At the SCAN level, Ti<sub>4</sub>CS (F222, orthorhombic) shows a density of states N(E) averaged over approximately E<sub>F</sub> ± 0.4 eV of 0.634 states/eV per atom.
At the MACE-MPA-0 (machine-learned potential) level, the (11-20) surface of PbSnSSe (R3m) (8.4 Å film) shows a surface energy of 0.14 J/m².
According to DFT (PBE), Na<sub>2</sub>TaNbO<sub>6</sub> (R3, rhombohedral) has a volumetric mass density of 5.188 g cm⁻³, an average nearest-neighbor distance of 2.012 angstrom, an a of 5.384 angstrom, a c of 15.91 angstrom and an average distance between Na and its 6 nearest neighbours of 2.451 angstrom.
According to DFT-LDA, TiCrC<sub>2</sub> (R-3m, rhombohedral) has a density of states N(E) averaged over approximately E<sub>F</sub> ± 0.4 eV of 0.607 states/eV per atom.